{"compound": "Zr6InAl", "space_group": "Pm-3", "method": "r2SCAN", "volume per atom [Å³/atom]": 21.9}
{"compound": "RbBe4(BO3)3", "space_group": "Pnma, No. 62", "method": "r2SCAN shifted to the HSE06 gap", "zero-frequency electronic refractive index": 1.56, "ε∞": 2.45, "589 nm refractive index": 1.57, "long-wavelength Δn": 0.040, "birefringence at a wavelength of 589 nm": 0.042, "reciprocal dispersive power": 86}